Calculations on ZrCu2Ag (Fm-3m) with MACE-MPA-0 (machine-learned potential) yield a lowest optical phonon at the zone centre (negative if imaginary) of 125.3 cm⁻¹.

With MACE-MPA-0 (machine-learned potential), we obtain for Y2Sc3N5 (C2/m) a lowest optical phonon at the zone centre (negative if imaginary) of 149.9 cm⁻¹.

Calculations on Ga7BN8 (Pm) with PET-OMAD-S (machine-learned potential) yield a lowest optical phonon at the zone centre (negative if imaginary) of 138.5 cm⁻¹.

Calculations on SnF2 (P41212) ((110)-plane biaxial strain: -1%) with PBE yield a lowest optical phonon at the zone centre (negative if imaginary) of 33.91 cm⁻¹, a mean electronic relative permittivity of 3.265 and a long-wavelength refractive index (mean over directions) of 1.807.

With SevenNet-0 (machine-learned potential), we obtain for Cd6PAs3 (R-3m) a lowest optical phonon at the zone centre (negative if imaginary) of -51.94 cm⁻¹.

Calculations on SiGe (P3m1) (+2% strain along [0001], no Poisson relaxation) with Tersoff (force field) yield a lowest optical phonon at the zone centre (negative if imaginary) of 105.3 cm⁻¹.

With PBE, we obtain for Li2BiNbO6 (R3) a lowest optical phonon at the zone centre (negative if imaginary) of 139.4 cm⁻¹.

Calculations on HfMoN2 (P-3m1) with PBEsol yield a lowest optical phonon at the zone centre (negative if imaginary) of 157.2 cm⁻¹.

With PET-OMAD-S+D3(BJ) (machine-learned potential), we obtain for AgAlSSe (R3m) (+3% biaxial strain in the (0001) plane) a lowest optical phonon at the zone centre (negative if imaginary) of 41.37 cm⁻¹.

Calculations on Ta3W2C3Si2 (R3m) with PET-OMAD-S (machine-learned potential) yield a lowest optical phonon at the zone centre (negative if imaginary) of -28.58 cm⁻¹.

Calculations on Cd5S4Se (Cm) with PET-OMat-S (machine-learned potential) yield a lowest optical phonon at the zone centre (negative if imaginary) of 41.49 cm⁻¹.

With MACE-MPA-0 (machine-learned potential), we obtain for Mn3Fe3Ga2C2 (P-4m2) a lowest optical phonon at the zone centre (negative if imaginary) of 98.23 cm⁻¹.

Calculations on Mg2TiGeO6 (R3) with MACE-MPA-0 (machine-learned potential) yield a lowest optical phonon at the zone centre (negative if imaginary) of 178.8 cm⁻¹.

Calculations on wurtzite HgSe (P63mc) with PBE+D3(BJ) yield a lowest optical phonon at the zone centre (negative if imaginary) of 17.21 cm⁻¹.

With PBE, we obtain for wurtzite CuI (+0.8% [0001] uniaxial strain) a lowest optical phonon at the zone centre (negative if imaginary) of 41.74 cm⁻¹.

With PBEsol, we obtain for Al3AsBi2 (P3m1) (at the lattice parameters of Al3AsSb2) a lowest optical phonon at the zone centre (negative if imaginary) of 27.06 cm⁻¹.

With MACE-MPA-0 (machine-learned potential), we obtain for Sc2HfO5 (Cmc21) a lowest optical phonon at the zone centre (negative if imaginary) of 87.84 cm⁻¹.

With PBE, we obtain for HfZrC2 (R-3m) (+2% biaxial strain in the (0001) plane) a lowest optical phonon at the zone centre (negative if imaginary) of 151.4 cm⁻¹.

Calculations on cubic LaAlO3 (Pm-3m) ((001)-plane biaxial strain: +1%) with optB86b-vdW yield a lowest optical phonon at the zone centre (negative if imaginary) of 144.6 cm⁻¹.

Calculations on Sr2CuCrO4 (P4/mmm) with PET-OMat-S (machine-learned potential) (remark: not the ground state) yield a lowest optical phonon at the zone centre (negative if imaginary) of 115.2 cm⁻¹.

Calculations on MgHgSeTe (R3m) with PET-OMat-S (machine-learned potential) yield a lowest optical phonon at the zone centre (negative if imaginary) of 33.87 cm⁻¹.

With PBE, we obtain for PtMnSi (F-43m) a lowest optical phonon at the zone centre (negative if imaginary) of 223.1 cm⁻¹.

Calculations on stannite-type CuZn2GaS4 (+1% [001] uniaxial strain) with r²SCAN yield a lowest optical phonon at the zone centre (negative if imaginary) of 87.76 cm⁻¹, a mean electronic relative permittivity of 6.303 and a long-wavelength refractive index (mean over directions) of 2.511.

With PBEsol, we obtain for Cd2NbC2 (Imm2) a lowest optical phonon at the zone centre (negative if imaginary) of 60.53 cm⁻¹.